Computed values

Compound; Space group; Functional; Theoretical VBM–CBM gap [eV]
CrVW2O8; C2/m; r2SCAN+U; 0.5
Cu2CdSiTe2Se2; Fmm2; DD-r2SCANH with spin-orbit coupling; 1.1
hexagonal InB₃O₆; P6₃mc, No. 186; DD-r2SCANH with spin-orbit coupling; 8.9
rhombohedral InNbO₃; R-3, No. 148; r2SCAN; 1.1